{"compound": "Ba2PdCuP2", "space_group": "P-6m2", "method": "r2SCAN", "volume [Å³/atom]": 23.9}
{"compound": "V5Pd7", "space_group": "C2/m, no. 12", "method": "PET-OMat-S (machine-learned potential)", "volume [Å³/atom]": 14.4}
{"compound": "Ir4Pt2AlCo5", "space_group": "I4/mmm, no. 139", "method": "PBEsol", "remark": "doubtful", "volume [Å³/atom]": 12.7}
{"compound": "Be2Si2As3P", "space_group": "C2, no. 5", "method": "PBEsol", "volume [Å³/atom]": 18.3}
{"compound": "Hf3ZrCo2", "space_group": "Pmc2_1, no. 26", "method": "r2SCAN", "volume [Å³/atom]": 18.1}
{"compound": "Mg3CuS2Te2", "space_group": "C2", "method": "SevenNet-0 (machine-learned potential)", "volume [Å³/atom]": 26.4}
{"compound": "FePdNi", "space_group": "P-6m2, no. 187", "method": "r2SCAN", "volume [Å³/atom]": 12.7}
{"compound": "NiPtSe4", "space_group": "P1, no. 1", "method": "r2SCAN+rVV10", "volume [Å³/atom]": 19.5}